Compound & Space group & Functional & Formation energy from the elements [eV per atom] \\
\hline
pyrite-type PdAs$_{2}$ & - & r2SCAN & -0.3 \\
Rb2KFeF6 & C2/m & HSE06 & -2.9 \\